DFT results

Within r2SCAN, Mg6Pt5Ga (Immm, No. 71) is found to have a states at the Fermi level of 0.28 per eV per atom.
Within r2SCAN, La6Pd6P17 (I-43m, No. 217) is found to have a bulk modulus of 100 GPa.
Pd12AgBi3 (P4/mmm, No. 123) was studied in r2SCAN, where its interband ε2 (0.5 eV) equals 55, its interband ε2 (0.75 eV) equals 65, its interband ε2 (1 eV) equals 54, its interband ε2 (1.25 eV) equals 49, its interband ε2 (1.5 eV) equals 42 and its interband ε2 (2 eV) equals 35.
Within r2SCAN, LaNiCuZn2 (Imm2) is found to have a plasma frequency of 4.95 eV, a rms Fermi velocity of 5.85 ×10⁵ m/s, a resistivity times mean free path of 12.3 ×10⁻¹⁶ Ω m², a lowest plasma frequency of 3.46 eV, a highest plasma frequency of 5.59 eV and a resistivity times mean free path along best axis of 9.75 ×10⁻¹⁶ Ω m².